DFT results

AgCuC in P-3m1; r2SCAN; formation energy 0.69 eV per atom
alpha-Fe2O3 in R-3c; r2SCAN+U; maximum local moment m<sub>max</sub> 3.89 μ_B; magnetization 0.00 T; energy advantage of parallel spin alignment over the best alternative arrangement -254 meV per magnetic atom [experiment: ordered moment = 5 μB (α, corundum, for Fe, approximate, neutron diffraction), saturation magnetisation = 0.00276 T (hematite (α), weak parasitic ferromagnetism, approximate)]
WB6 in R-3c; r2SCAN; formation energy -0.10 eV per atom
ZnBaSbTe<sub>4</sub> in P-1; r2SCAN; theoretical density 5.44 g/cm^3; energy above the convex hull of competing phases 79 meV per atom; atomisation energy per atom 2.91 eV per atom
Ti<sub>8</sub>Ni<sub>2</sub>CaNaN<sub>12</sub> in Pmma; r2SCAN; volume per atom 10.7 Å3/atom
Sr16Ti9Tc7O48 in Fm-3m; r2SCAN+U; formation energy -3.05 eV per atom
Co2(CN2)N in P-4m2, (112) surface; r2SCAN; work function 5.27 eV
LaCd2 in P6/mmm, (10-12) surface; r2SCAN; E<sub>surf</sub> 0.84 J m-2